{"formula": "21R-SiC", "sg": "R3m", "xc": "DFT (r2SCAN)", "remark": "signs depend on the cell's orientation", "NLO coefficient d33 [pm/V]": 10.9, "NLO coefficient d31 [pm/V]": -5.69, "NLO coefficient d22 [pm/V]": 1.13}
{"formula": "Co1 O6 Pt3", "sg": "No. 65", "xc": "r²SCAN+U", "1D u_rms(Co) at 298 K [Å]": 0.081, "1D u_rms(Pt) at 298 K [Å]": 0.050, "1D u_rms(O) at 298 K [Å]": 0.066}